Computed values

| crystal | functional | interface energy [J/m²] |
|---|---|---|
| ScRe2/Si(100) interface | r2SCAN meta-GGA | 0.16 |
| Na/CdTe(110) interface | r2SCAN meta-GGA | -1.79 |
| IrO2/InP(100) interface | r2SCAN meta-GGA | -2.10 |
| Ru/InP(100) interface | r2SCAN meta-GGA | 0.32 |